[HSE06 on r²SCAN geometries] amorphous In-Ga-Zn oxide (In:Ga:Zn = 10:1:1), O atom (bonded to 3 In and 1 Zn; 3.34 Å from the defect) at an O vacancy (charge 0; the missing O was bonded to 4 In; nearest metals In at 1.9 Å, In at 2.1 Å, In at 2.3 Å, In at 2.3 Å and In at 3.4 Å) (remark: such values missed their lab check; a learned potential made the glass): quadrupole coupling C_Q of ¹⁷O = 2.51 MHz
[r²SCAN+rVV10] 6.25 cat.% Y-doped ZrO₂ in the m-phase (P21/c) with 1.56% of its O sites vacant for charge balance and the dopants progressively filling adjoining cation layers perpendicular to the b direction of the ferroelectric cell, Zr₃₀Y₂O₆₃ supercell, zero stress: mean Born effective charge of Y = 3.93 e, mean Born effective charge of Zr = 5.27 e, mean Born effective charge of O = -2.63 e
[HSE06-D3(BJ)//r²SCAN+rVV10] otherwise H-covered Si(110), reaction GeH3SiH3(g) → GeH3* + SiH3* (dissociative adsorption) at two bonded surface atoms (bare Si and bare Si), 1.25 nm² cell (remark: its k-points omit Γ, so the gap may be too wide): calculated gap of the thin slab with its surface states (before the step) = 1.40 eV, highest occupied level of the slab (before the step, relative to vacuum) = -5.35 eV, lowest unoccupied level of the slab (before the step, relative to vacuum) = -3.95 eV, calculated gap of the thin slab with its surface states (at the transition state) = 2.00 eV, calculated gap of the thin slab with its surface states (with the products adsorbed) = 2.48 eV
[PBE0-D3(BJ)] gas-phase reaction InH2(hmds) → InH + SiMe3(NHSiMe3), hmds: bis(trimethylsilyl)amido (remark: not checked against measurements): reaction enthalpy at 298 K = 31.4 kJ/mol, reaction entropy at 298 K and 1 bar = 149 J/(mol K)
[r²SCAN on r²SCAN+rVV10 geometries] bare Ru(0001), N atom (in C8H20N2Si; bonded to 2 C and Si, and to Ru of the surface) of reacted SiH2(NEt2)2 (split into C8H20N2Si (on Ru) and 2 × H (on Ru)), coverage 0.63 per nm² (remark: other products may be lower): Bader charge of N (ground state) = -1.42 e, Bader charge of N (with the core hole, counting its charge) = -1.29 e, adsorbate's gain of Bader electrons with the core hole (which overstates the charge transfer) = 0.67
[HSE06 hybrid DFT] nitrogen substituting for oxygen together with added fluorine near the amorphous Al₂O₃/amorphous InGaZnO₄ interface, distance from interface 1 into the amorphous InGaZnO₄: 2.5 Å (remark: one site in one model; the glass itself may hold the carrier; includes a wider rearrangement of the stack; an unsure charge correction; this method missed its lab check): transition level above valence band of amorphous InGaZnO4 (+1/-2) = 2.00 eV
[PBEsol on rescaled r²SCAN geometries] Mo1 Si2 (I4/mmm), freestanding 1.65-nm-diameter nanowire oriented along the [110] direction, wire stoichiometry Mo₂₄Si₄₈, 72 atoms in the 1D unit cell (remark: this method missed its lab check on elements' work functions): work function = 4.45 eV
[B3LYP-D4/C-PCM] Ge-H bond cleavage in GeH(SiH₃)(OH)-H (SiGe cluster model) by aqueous HF, with 3 extra explicit water molecules and 1 M etchant, via an associative route (remark: this method missed its lab check; ωB97M-V's barriers for Ge and SiGe are far above those from measured etch rates): Gibbs energy rise at 25 °C (between the two points that set ωB97M-V's barrier) = 126.6 kJ/mol
[r2SCAN meta-GGA] alpha-quartz SiO₂, (Kᵢ + Mg_Si) complex, charge state -1 (remark: such values missed their lab check): initial-state O 1s binding-energy shift from the perfect crystal (one atom 1.7 Å from the defect's centre) = -2.97 eV, initial-state O 1s binding-energy shift from the perfect crystal (one atom 1.8 Å from the defect's centre) = -2.94 eV, initial-state O 1s binding-energy shift from the perfect crystal (one atom 1.9 Å from the defect's centre) = -3.00 eV, initial-state Si 2p binding-energy shift from the perfect crystal (one atom 2.9 Å from the defect's centre) = -1.60 eV, initial-state Si 2p binding-energy shift from the perfect crystal (one atom 3.0 Å from the defect's centre) = -1.80 eV, initial-state O 1s binding-energy shift from the perfect crystal (one atom 3.0 Å from the defect's centre) = -0.82 eV
[r2SCAN meta-GGA] P1 Ta1 (I4₁md), freestanding 0.6-nm-diameter nanowire oriented along the [100] direction, wire stoichiometry Ta₃P₃, 6 atoms in the 1D unit cell: density of states at the Fermi level = 0.621 states/(eV atom)
[TASK on r²SCAN+rVV10 geometries] 2H-WSe2 (P63/mmc) with As on 6.25% of the Se sites (2.0×10²¹ cm⁻³), bulk layered crystal, periodic array of neutral dopants, at the undoped r2SCAN+rVV10 lattice, no spin-orbit coupling (remark: not checked against measurements): energy of the conduction valley at 0.25 of the way from K to H relative to the band edge (undoped host) = 0.096 eV, change on doping in the energy of the conduction valley at 0.25 of the way from K to H relative to the band edge = -0.001 eV, depth of the valence valley at K below the valence band edge (undoped host) = 0.222 eV, change on doping in the depth of the valence valley at K below the valence band edge = 0.125 eV
[PBE0-D3(BJ)/SMD//B3LYP-D4] aqueous-phase scission of the silicon–germanium bond in SiH(GeH₃)F-GeH₃ (a molecular model for SiGe) by the F⁻ ion, explicit solvation by 3 further H2O, 1 mol dm⁻³ etchant, associative mechanism as an alternative to the lowest route found (remark: this method missed its lab check; rough, as a constrained structure stands in for a saddle; ωB97M-V's barriers for Ge and SiGe are far above those from measured etch rates): Gibbs energy barrier at 25 °C (largest rise from the reactants or any minimum reached first) = 51.6 kJ/mol